Computed values

compound	space group	method	result
C8H16Cl2N2OPtS	P-1, triclinic	r2SCAN+rVV10	hole band mass in a direction inclined at 9° to [100] 4.7 m_0; hole effective mass m_h* at 8° to the [01−1] axis 16 m_0
CsSnI3	P4/mbm	r2SCAN+rVV10	effective mass of holes in the a–b plane 0.096 m_0; hole effective mass along [001] 0.059 m_0
C2 Fe2 O7	C2/c, monoclinic	r2SCAN+U+rVV10	m_h at 3° to [001] 3.0 m_0; hole mass along the b-axis 13 m_0; m_h* (3° from a*) 26 m_0
Ca2 Cr1 Mg1 N4	Pmn21, orthorhombic	r2SCAN	hole mass along the b-axis 1.7 m_0; hole effective mass along [001] 1.9 m_0; effective mass of holes in the a direction 4.4 m_0
Hg3(AsO4)2	P21/c	r2SCAN	hole effective mass m_h* at 24° to the [10−1] axis 4.3 m_0; effective mass of holes in the [101] direction 5.3 m_0; hole mass along the b-axis 17 m_0
F3 Mn1	P42/mnm, tetragonal	r2SCAN+U	effective mass of holes in the a–b plane 1.3 m_0
Sr2LaOsO6	P21/c	r2SCAN	hole mass along the b-axis 2.0 m_0; effective mass of holes in the a direction 2.8 m_0
C5H8IN3	P21/c, monoclinic	r2SCAN+rVV10	m_h* (4° from a*) 4.8 m_0; hole mass along the b-axis 5.0 m_0; m_h at 4° to [001] 31 m_0
Al2 O12 Se4 Sr1	P-1, triclinic	r2SCAN	effective mass of holes at 12° to the ac-plane normal 5.6 m_0; hole effective mass m_h* at 16° to the [111] axis 8.5 m_0; hole band mass in a direction inclined at 34° to [100] 18 m_0
BaVS3	Cc	r2SCAN	m_h at 12° to [001] 2.8 m_0; hole mass along the b-axis 5.4 m_0; m_h* (12° from a*) 9.6 m_0
La2 Li1 O6 V1	P-1, triclinic	r2SCAN	hole effective mass m_h* at 15° to the [1−10] axis 1.5 m_0; hole effective mass m_h* at 15° to the [110] axis 3.1 m_0
Ba2 Pd1 S6 U1	C2/m, monoclinic	r2SCAN+rVV10	m_h* (15° from a*) 0.80 m_0; hole mass along the b-axis 4.9 m_0; m_h at 15° to [001] 7.0 m_0
F8 Mn1 Sb2	C2/m, monoclinic	r2SCAN+U+rVV10	m_h at 23° to the (001) plane normal 6.7 m_0; hole mass along the b-axis 7.9 m_0; hole effective mass m_h* at 2° to the [10−1] axis 34 m_0
Al2 Mn1 Po4	I-42m, tetragonal	r2SCAN+rVV10	effective mass of holes in the a–b plane 0.48 m_0; hole effective mass along [001] 3.8 m_0
C18H12BrN5O	P-1, triclinic	r2SCAN+rVV10	hole effective mass m_h* at 14° to the [110] axis 16 m_0; m_h* (22° from a*) 20 m_0
O6 V2 Zr1	Cm, monoclinic	r2SCAN+U	hole effective mass m_h* at 16° to the [101] axis 15 m_0; hole mass along the b-axis 18 m_0
Ge1 P1 Rb3 Se7	P-1, triclinic	r2SCAN+rVV10	hole effective mass m_h* at 28° to the [1−11] axis 4.8 m_0; hole effective mass m_h* at 13° to the [11−1] axis 7.6 m_0; hole effective mass m_h* at 7° to the [011] axis 14 m_0
K3 Pm3 S8 U1	R-3m, rhombohedral	r2SCAN+rVV10	effective mass of holes in the a–b plane 13 m_0
Ca1 O6 Os2	P-31m, trigonal	r2SCAN	effective mass of holes in the a–b plane 2.3 m_0; hole effective mass along [001] 4.6 m_0
Br3 Pu1	C2/m, monoclinic	r2SCAN+rVV10	hole mass along the b-axis 4.2 m_0; hole band mass in a direction inclined at 44° to [100] 12 m_0; m_h at 44° to the (001) plane normal 19 m_0
Bi2 Ho1 I1 O4	P4/mmm, tetragonal	r2SCAN	effective mass of holes in the a–b plane 0.50 m_0
Cl1 Ir1 Se1	P3m1, trigonal	r2SCAN+rVV10	effective mass of holes in the a–b plane 1.1 m_0; hole effective mass along [001] 1.4 m_0
O5 Ra3 Si1	I4/mcm, tetragonal	r2SCAN	effective mass of holes in the a–b plane 0.81 m_0; hole effective mass along [001] 39 m_0
Ca1 La1 Sb1 Te1	R3m, rhombohedral	r2SCAN+rVV10	effective mass of holes in the a–b plane 0.67 m_0; hole effective mass along [001] 0.64 m_0
F7 Rb3 Ti1	P4/mbm, tetragonal	r2SCAN	effective mass of holes in the a–b plane 4.3 m_0; hole effective mass along [001] 17 m_0
Ca1 Cl4 Fr2	I4/mmm, tetragonal	r2SCAN+rVV10	effective mass of holes in the a–b plane 7.6 m_0; hole effective mass along [001] 4.2 m_0
F6 Na1 Rb1 Te1	P312, trigonal	r2SCAN	effective mass of holes in the a–b plane 12 m_0; hole effective mass along [001] 38 m_0
Bi1 Cu1 Hf1 S4	Imma, orthorhombic	r2SCAN	hole effective mass along [001] 0.49 m_0; hole mass along the b-axis 0.90 m_0; effective mass of holes in the a direction 1.1 m_0
Rb1 Te5 Tl1	Cm, monoclinic	r2SCAN+rVV10	hole mass along the b-axis 0.20 m_0; m_h at 4° to the (001) plane normal 0.44 m_0; hole band mass in a direction inclined at 4° to [100] 0.74 m_0
Cd1 F6 Pd1	R-3, rhombohedral	r2SCAN	effective mass of holes in the a–b plane 4.7 m_0; hole effective mass along [001] 3.1 m_0
Au1 K1 S3 Zr1	P21/m, monoclinic	r2SCAN	hole mass along the b-axis 0.37 m_0; effective mass of holes in the a direction 1.8 m_0; effective hole mass along the ab-plane normal 5.4 m_0
Ni1 O6 W1 Zn2	P21/c, monoclinic	r2SCAN+U	hole mass along the b-axis 2.4 m_0; effective mass of holes in the a direction 3.1 m_0; effective hole mass along the ab-plane normal 14 m_0